First-principles data

GaAgPd2 in Cmcm
functional: r2SCAN meta-GGA
mean atomic volume: 15.2 Å^3/atom

NbMgNa3O5 in P-1
functional: r2SCAN meta-GGA
mean atomic volume: 11.3 Å^3/atom